Simulation summary

[r²SCAN] CsMnVSe4 [I-4]: net magnetization = 0.0 μB/atom
[r2SCAN+U] FeZrSbO6 [P312]: net magnetization = 0.0 μB/atom
[r2SCAN+rVV10] Mn2TaAs2F3 [Amm2]: net magnetization = 0.0 μB/atom
[r²SCAN] La2BiO3Br3 [P2_1/m]: net magnetization = 0.0 μB/atom
[GGA-PBE] YVO4 [I4_1/amd]: net magnetization = 0.0 μB/atom
[r²SCAN] PdClF [Pmn2_1]: net magnetization = 0.0 μB/atom
[r2SCAN+rVV10] LaRuSi [P4/nmm]: net magnetization = 0.0 μB/atom
[r²SCAN] Cs2ZnPdF6 [Fm-3m]: net magnetization = 0.0 μB/atom
[r²SCAN] Li2OsTaO6 [Pc]: net magnetization = 0.0 μB/atom
[r²SCAN] KAlF4 [P4/mbm]: net magnetization = 0.0 μB/atom
[r²SCAN] LaRh2B2C [I4/mmm]: net magnetization = 0.0 μB/atom
[r²SCAN] KCuHfSe3 [P2_1/m]: net magnetization = 0.0 μB/atom